Simulation summary

Q: What does BEEF-vdW on rev-vdW-DF2 geometries give for an ordered monolayer of the alkene C13H26 (Si-H* + R-CH=CH2 → Si-CH2CH2R*, R = undecyl) on H–Si(111) (one H on each surface Si) (surface density 3.13 molecules per nm², 2 in each cell) (remark: this kind of calculation missed its lab check; such changes were mostly too negative)?
A: The ΔΦ (vacuum level shift, no band bending) is -0.60 eV.

Task: estimate the optB88-vdW on rev-vdW-DF2 geometries result for an ordered monolayer of the phosphonic acid C10H6F17O3P (R-PO(OH)2 → RPO3H* + H*, R = 1H,1H,2H,2H-perfluorodecyl, H* on a surface anion) on bare Cu2O(111) (3.23 molecules per nm², 1 per cell) (remark: this kind of calculation missed its lab check; such changes were mostly too negative; a non-stoichiometric surface may be more stable; includes a rearrangement of the surface).
Answer: ΔΦ (vacuum level shift, no band bending) 0.27 eV

Q: What does optB88-vdW on rev-vdW-DF2 geometries give for an ordered monolayer of the phosphonic acid C6H6F9O3P (R-PO(OH)2 → RPO3H* + ½ H2, R = 1H,1H,2H,2H-perfluorohexyl) on bare Mo(110) surface (surface density 2.38 molecules per nm², 1 in each cell) (remark: this kind of calculation missed its lab check; such changes were mostly too negative; noisy by about 0.05 eV)?
A: The WF shift vs. uncoated substrate is 0.00 eV.

Q: What does r2SCAN+rVV10 on rev-vdW-DF2 geometries give for an ordered monolayer of the phosphonic acid C12H11O3P (R-PO(OH)2 → RPO3H* + ½ H2, R = biphenyl-4-yl) on bare Cu(111) (5.21 molecules per nm², 2 per cell) (remark: this kind of calculation missed its lab check; such changes were mostly too negative)?
A: The WF shift vs. uncoated substrate is -1.44 eV.

Task: estimate the BEEF-vdW on rev-vdW-DF2 geometries result for an ordered monolayer of the thiol C4H10S (R-SH → RS* + ½ H2, R = butyl) on bare Rh(111) (4.02 molecules per nm², 1 per cell) (remark: this kind of calculation missed its lab check; such changes were mostly too negative).
Answer: WF shift vs. uncoated substrate -1.44 eV

Task: estimate the optB88-vdW on rev-vdW-DF2 geometries result for an ordered monolayer of the amine C8H19N (R-NH2 → RNH2*, R = octyl) on bare W(110) surface (surface density 3.54 molecules per nm², 1 in each cell) (remark: this kind of calculation missed its lab check; such changes were mostly too negative; noisy by about 0.05 eV).
Answer: WF shift vs. uncoated substrate -2.50 eV

Q: What does BEEF-vdW on rev-vdW-DF2 geometries give for an ordered monolayer of the thiol C6H6S (R-SH → RS* + H*, R = phenyl, H* on a surface anion) on TiO2 (anatase, (101) surface, no adsorbates) (surface density 5.17 molecules per nm², 2 in each cell) (remark: this kind of calculation missed its lab check; such changes were mostly too negative)?
A: The ΔΦ (vacuum level shift, no band bending) is -0.92 eV.

Task: estimate the optB88-vdW on rev-vdW-DF2 geometries result for an ordered monolayer of the phosphonic acid C4H11O3P (R-PO(OH)2 → RPO3* + H2, R = butyl) on bare (100) surface of TiN (surface density 3.74 molecules per nm², 1 in each cell) (remark: this kind of calculation missed its lab check; such changes were mostly too negative; noisy by about 0.05 eV).
Answer: WF shift vs. uncoated substrate 0.65 eV

Q: What does optB88-vdW on rev-vdW-DF2 geometries give for an ordered monolayer of the alcohol C12H26O (R-OH → RO* + H*, R = dodecyl, H* on a surface anion) on bare α-Al2O3(0001) slab (surface density 5.11 molecules per nm², 1 in each cell) (remark: this kind of calculation missed its lab check; such changes were mostly too negative)?
A: The ΔΦ (vacuum level shift, no band bending) is 1.30 eV.

Task: estimate the r2SCAN+rVV10 on rev-vdW-DF2 geometries result for an ordered monolayer of the phosphonic acid C18H39O3P (R-PO(OH)2 → RPO3H* + H*, R = octadecyl, H* on a surface anion) on adsorbate-free monoclinic HfO2(-111) surface (surface density 4.58 molecules per nm², 2 in each cell) (remark: this kind of calculation missed its lab check; such changes were mostly too negative; a proton has passed between the heads, so the equation gives their average form).
Answer: ΔΦ (vacuum level shift, no band bending) -1.24 eV

Task: estimate the BEEF-vdW on rev-vdW-DF2 geometries result for an ordered monolayer of the silanetriol C8H20O3Si (O-H* + R-Si(OH)3 → O-Si(OH)2R* + H2O, R = octyl) on (0001) surface of β-Si3N4 with OH and NH coverages of 6.0 and 6.0 nm⁻² (surface density 2 molecules per nm², 1 in each cell) (remark: this kind of calculation missed its lab check; such changes were mostly too negative; the silanes aren't cross-linked).
Answer: ΔΦ (vacuum level shift, no band bending) -0.80 eV

Q: What does optB88-vdW on rev-vdW-DF2 geometries give for an ordered monolayer of the phosphonic acid C18H39O3P (R-PO(OH)2 → RPO3H* + H*, R = octadecyl, H* on a surface anion) on adsorbate-free monoclinic WO3(001) surface (surface density 1.84 molecules per nm², 1 in each cell) (remark: this kind of calculation missed its lab check; such changes were mostly too negative; protons moved, so the layer isn't quite the equation's product)?
A: The ΔΦ (vacuum level shift, no band bending) is -1.12 eV.